At the r²SCAN (CP2K, relaxed, arrangements: 3, cutoff ry: 1600, force limit: 0.015) level, the Si jump around site 1 (Si-O-Si bond angles of 123° and 144°) along O-Si⁴⁺-O in Si(110)/SiO2 interface model C strained by +3.2% shows a form. energy w.r.t. the atom in c-Si of 3.33 eV.

At the HSE06 level, Ge hopping along O-Si⁴⁺-O at a Si(110)/SiO2 interface, model D (around 28: Si-O-Si 158° and 135°) shows a form. energy w.r.t. the atom in c-Si of 4.59 eV, an E_final − E_initial for the jump of -0.730 eV and an activation barrier Ea for the diffusion jump of 0.27 eV.

According to HSE06, P diffusion along Si⁴⁺–O–Si⁴⁺ in a-SiO2 (model A, crossing 28, ∠Si–O–Si = 140°) has a form. energy w.r.t. the atom in c-Si of 3.76 eV, an E_final − E_initial for the jump of 0.240 eV and an activation barrier Ea for the diffusion jump of 1.01 eV.

According to PET-MAD (a learned potential), As diffusion along Si⁴⁺–O–Si⁴⁺ in a-SiO2 (model A, crossing 1, ∠Si–O–Si = 119°) has a form. energy w.r.t. the atom in c-Si of 3.95 eV.

According to r²SCAN (VASP, relaxed, arrangements: 3), O hopping along Si²⁺-Si³⁺-O at a Si(001)/SiO2 interface, model B (entry 16: Si-Si 2.32 Å, Si-O-Si 138°) has a form. energy w.r.t. the atom in c-Si of -1.98 eV.

At the HSE06 level, S hopping along O-Si⁴⁺-S(for O) in amorphous SiO2, model B (around 70: Si-O-Si 132° and 141°) shows a form. energy w.r.t. the atom in c-Si of 1.37 eV.

At the HSE06 level, the O–Sn_Si–O hop of Mg at Si(110)/SiO2 (model A, site 20, Sn at the Si⁴⁺ position, θ(Si–O–Si) = 139°, 135°) shows a form. energy w.r.t. the atom in c-Si of -5.70 eV.

According to HSE06, the O–Ge_Si–O hop of Pb at Si(001)/SiO2 (model A, site 8, Ge at the Si⁴⁺ position, θ(Si–O–Si) = 134°, 125°) has a form. energy w.r.t. the atom in c-Si of 1.61 eV, an E_final − E_initial for the jump of -0.940 eV and an activation barrier Ea for the diffusion jump of 0.21 eV.

According to HSE06, B migration along the Si⁰–Si²⁺–O path at the Si(001)/SiO2 interface (model A, entry 20, Si–Si distance 2.36 Å, Si–O–Si angle 139°) has a form. energy w.r.t. the atom in c-Si of 2.23 eV.

According to r²SCAN (VASP, relaxed, arrangements: 3, force limit: 0.01), Te jump around site 31 in a-SiO2 model E (path As→Si⁴⁺→CH2, As and CH2 on O sites, Si-O-Si = 120°, 120°) has a form. energy w.r.t. the atom in c-Si of -1.79 eV.

According to HSE06 (CP2K, on relaxed structures, arrangements: 3), hydrogen diffusion via the O–Si⁴⁺–O path around site 30 (∠Si–O–Si = 153° and 157°) in model B of the +1.0%-strained Si(001)/SiO2 interface has a form. energy w.r.t. the atom in c-Si of 0.46 eV.

At the HSE06 (VASP, on relaxed structures, arrangements: 3, cutoff ev: 600, fock grid: Normal, force limit: 0.015) level, H jump around site 31 in a-SiO2 model E (path P→Si⁴⁺→CH2, P and CH2 on O sites, Si-O-Si = 120°, 120°) shows a form. energy w.r.t. the atom in c-Si of -2.91 eV.

At the r²SCAN (VASP, relaxed, arrangements: 3) level, the elementary diffusion step of tellurium along an O-Si⁴⁺-O linkage in amorphous SiO2 (structure C, around site 1, Si-O-Si bridging angles 109° and 131°) shows a form. energy w.r.t. the atom in c-Si of 0.38 eV.

According to HSE06, Be hopping along O-Ge(for Si⁴⁺)-O in amorphous SiO2, model A (around 135: Si-O-Si 171° and 126°) has a form. energy w.r.t. the atom in c-Si of -1.87 eV.

According to HSE06, Si migration along the Si⁰–Ge–O pathway (Ge substituted for Si³⁺) at the Si(110)/SiO2 interface (model D, entry 28, Si–Si distance 2.34 Å, Si–O–Si angle 139°) has a form. energy w.r.t. the atom in c-Si of 3.66 eV, an E_final − E_initial for the jump of 0.670 eV and an activation barrier Ea for the diffusion jump of 0.88 eV.

At the HSE06 level, Li hopping along O-Si⁴⁺-O at a Si(001)/SiO2 interface, model B (around 12: Si-O-Si 138° and 133°) at -1.5% strain shows a form. energy w.r.t. the atom in c-Si of -0.37 eV.